[MS0] rhombohedral BaSr2Ga3Sn3H3 (R3): hole conductivity effective mass (directional harmonic mean) = 0.048 m₀
[GGA-PBEsol] tetragonal LaCoNiAs2 (I-4m2), -1% uniaxial strain along [001]: lattice constant a = 4.074 Å, lattice parameter c = 9.998 Å, crystal density = 8.134 g/cc, ⟨dNN⟩ = 2.504 Å, distance from lanthanum to the closest atom in its first coordination shell = 3.186 Å, d_max from La to its first coordination shell = 3.224 Å
[r²SCAN] monoclinic Zr2NbC2 (C2/c): crystal density = 6.671 g/cc, ⟨dNN⟩ = 2.215 Å, lattice constant a = 5.611 Å, cell parameter along the b axis = 9.966 Å, lattice parameter c = 5.604 Å, β angle of the conventional unit cell = 108.0 degrees
[LMBJ] rhombohedral sodium manganese trichloride (R-3), +3% biaxial strain in the (11-20) plane: calculated energy gap = 4.20 eV
[DD-RSH-CAM] orthorhombic YScIn2N4 (Pmm2), -2% uniaxial strain along [001]: calculated minimum direct energy gap = 2.783 eV
[vdW-DF-cx] cubic Ta2WRh (Fm-3m): bulk modulus K = 263 GPa
[LDA] trigonal SrAs2O6 (P-31m): average volume per atom = 12.4 A^3/atom
[GGA-PBEsol] tetragonal AgZnVO4 (I-4), +1.6% biaxial strain in the (100) plane, other dimensions held: lowest ω_opt(Γ) (< 0 if imaginary) = 51.85 cm^-1
[r²SCAN] tetragonal AuNi2Zn (I-4m2): formation energy from the elements = -0.06 eV per atom
[GGA-PBEsol] cubic FeRhCoSi (F-43m), -1% uniaxial strain along [001]: average volume per atom = 11.8 A^3/atom
[HISS] rhombohedral Ga2NP (R3m), -1.5% biaxial strain in the (0001) plane: total energy per atom referenced to zero strain = 5.126 meV/atom, average in-plane stress (tensile positive) = -4.045 GPa
[r²SCAN] trigonal germanium ditelluride (P3121): average volume per atom = 34.7 A^3/atom